First-principles data

Compound & Symmetry & Theory & Remark & Energy of mixing from WMoP2I2 and ReMoP2I2 in the Pmc21 structure [meV/atom] \\
\hline
ReWMo2P4I4 & Pm, no. 6 & optB86b-vdW & doubtful: the cell and its end members may not have kept one structure & -1.497 \\